crystal, symmetry, functional, remark, average band velocity magnitude at EF [10⁵ m/s]
tetragonal SrPb2Bi, "P4/mmm, tetragonal", LAK, doubtful, 6.163
tetragonal RbCoSe2, "I-4m2, tetragonal", DFT (r2SCAN), doubtful, 3.301